Simulation summary

## C13H8N2OTe (space group C2)
r2SCAN+rVV10 shifted to the HSE06 gap results
principal refractive index at 589 nm (axis inclined 32° to c): 1.77
index of refraction for b-polarized light (589 nm): 2.46
refractive index n at 37° from [100] (λ = 589 nm): 3.25

## P1 S2 Se1 Tl1 (space group Immm)
r2SCAN+rVV10 shifted to the HSE06 gap results
refractive index for 589 nm light polarised parallel to the a-axis: 2.87
index of refraction for b-polarized light (589 nm): 2.70
index of refraction along c at a wavelength of 589 nm: 2.91

## Cs2 S1 Se2 Si1 (space group C2/m)
r2SCAN+rVV10 shifted to the HSE06 gap results
index of refraction for b-polarized light (589 nm): 1.93
principal refractive index at 589 nm (axis inclined 56° to c): 2.07
refractive index n at 21° from [100] (λ = 589 nm): 2.10

## Ag1 O8 Sc1 W2 (space group P1)
r2SCAN shifted to the HSE06 gap results
589 nm refractive index along an indicatrix axis inclined at 17° to b: 2.15
refractive index n at 18° from [100] (λ = 589 nm): 2.26
principal refractive index at 589 nm (axis nearly normal to the ab plane): 2.36

## Ca2BrCl3 (space group C2/m)
r2SCAN+rVV10 shifted to the HSE06 gap results
principal refractive index at 589 nm (axis inclined 14° to c): 1.70
index of refraction for b-polarized light (589 nm): 1.74
refractive index n at 45° from [100] (λ = 589 nm): 1.74

## Ba1 Bi2 Ca1 Zn1 (space group Cmc2_1)
r2SCAN+rVV10 shifted to the HSE06 gap results
refractive index for 589 nm light polarised parallel to the a-axis: 4.85
index of refraction for b-polarized light (589 nm): 4.51
index of refraction along c at a wavelength of 589 nm: 5.15

## Br2 Gd1 O2 Sb1 (space group P4mm)
r2SCAN+rVV10 shifted to the HSE06 gap results
ordinary-ray index of refraction at a wavelength of 589 nm: 2.53
index of refraction along c at a wavelength of 589 nm: 2.37

## C12H11N3OS (space group P-1)
r2SCAN+rVV10 shifted to the HSE06 gap results
refractive index n at 17° from [100] (λ = 589 nm): 1.63
589 nm refractive index along an indicatrix axis inclined at 37° to b: 1.98
principal refractive index at 589 nm (axis inclined 51° to c): 2.33